{"formula": "baddeleyite-type HfO₂", "case": "In–Ta defect pair (In(Hf)–Ta(Hf)), charge -1, spin 1/2, about C1 symmetry, nucleus: Ta with 7 O at 2.01 to 2.23 Å, part of the defect and with the most spin", "xc": "r²SCAN on HSE06 geometries", "remark": "transition-metal guests' couplings missed their lab check; the orbital term is left out, and may be large; the isotropic part lacks core polarization; in a test radical the isotropic part was over 25% off the all-electron value", "¹⁸¹Ta anisotropic hyperfine parameter b (A∥ = a + 2b) [MHz]": 67.4}